[r2SCAN-D4/SMD//B3LYP-D4 with no outer waters and a literature proton hydration energy] aqueous-phase redox equilibrium [MnCl₂(H₂O)₄]⁺ + e⁻ ⇌ [MnCl₂(H₂O)₄]⁰ (remark: the same calculation in ωB97M-V/SMD missed its lab check; the method's mean absolute error on like measurements is 0.26 V): E⁰ vs. standard hydrogen electrode = 0.97 V
[ωB97M-V/SMD//B3LYP-D4 with no outer waters and a literature proton hydration energy] 2-electron reduction of [AuCl(OH)(H₂O)₂]⁺ to [AuCl(OH)]⁻ and 2 H₂O in aqueous solution (remark: this method missed its lab check; the method's mean absolute error on like measurements is 0.49 V): E⁰ vs. standard hydrogen electrode = 1.53 V